6H-BaFeO3 (P63/mmc)
functional: DFT (r2SCAN)
volumetric mass density: 6.42 g/cm³
energy above the convex hull of competing phases: 23 meV/atom
E_coh per atom: 5.28 eV atom⁻¹
electronic DOS g(EF): 0.22 per eV per atom
experiment: BaFeO3 (perovskite type): density 6.303 g/cm³ (X-ray cell volume)